formula	symmetry	system	functional	remark	result
orthorhombic Zn2Cu5Au	Pbam	Ni atom occupying an Au lattice site, 1 in 4	r²SCAN	-	lattice constant a 5.248 Å; lattice constant b 10.44 Å; lattice constant c 3.651 Å; mean distance from the doped site to its 12 nearest neighbours 2.567 Å; change in volume per atom -1.943 %
hexagonal Co7Ge2Si2	P-6m2	neutral Co antisite on the Si site, 33-atom cell	PBEsol	-	density of states within about 0.4 eV of the Fermi level 1.102 states/eV per atom; spin polarisation near the Fermi level -28.56 %; net spin moment of the cell 13.46 μB; largest spin moment on one atom 1.672 μB
Zn2CdO3	Cmc21	-	r²SCAN	-	bulk modulus 135 GPa
cubic RuMoNb2	Fm-3m	Fe atom occupying a Mo lattice site, 1 in 8	r²SCAN	-	substitution energy 0.57 eV
orthorhombic TaAu3Se2S2	Cmm2	-	PBEsol	doubtful	static permittivity 8.6
TiSnSSe3	Pm	sheet, 2 layers	r2SCAN+D3(BJ)	-	density of states within about 0.2 eV of the Fermi level 0.186 states/eV per atom
FeTi2O5	Cmcm	P substituting for O (next to 1 Fe and 3 Ti), 1 in 30	HSE06	-	calculated gap between filled and empty levels 0.558 eV; net spin moment of the cell 25 μB; largest spin moment on one atom 3.862 μB
CaMg3O4	Pmmm	neutral O vacancy (site 3 of 3), 32-atom cell, from the pure elements	r²SCAN	-	defect formation energy 7.20 eV
monoclinic AuAsTe	Cm	-	PET-OMAD-S (machine-learned potential)	-	shear modulus (Hill average) 22.35 GPa; Young's modulus (Hill average) 58.07 GPa; Poisson's ratio (Hill average) 0.299; longitudinal speed of sound in a polycrystal 2.864 km/s; transverse speed of sound in a polycrystal 1.534 km/s; elastic Debye temperature 178.6 K
orthorhombic Al2AgSrSi	Imm2	(010)-oriented surface, 6.6 Å film	r²SCAN	-	mean distance to the nearest neighbour 2.692 Å; distance between the film's outermost nuclei 4.686 Å; shortest distance between two atoms 2.494 Å
monoclinic Ti2CuO5	C2/c	neutral Cu monovacancy, 32-atom cell	vdW-DF-cx	-	net spin moment of the cell 1 μB; largest spin moment on one atom 0.619 μB
tetragonal Ag4Cu5	I4/mmm	-	MACE-MPA-0 (machine-learned potential)	-	energy of formation 0.09 eV per atom